Calculated properties

Task: estimate the rSCAN result for SrBa₃S₆ in Imm2, no. 44 (remark: doubtful: it includes the strain energy of another functional's geometry).
Answer: enthalpy of mixing ΔH_mix from the I41md end members Ba₂S₃ and Sr₂S₃ 4.588 meV atom⁻¹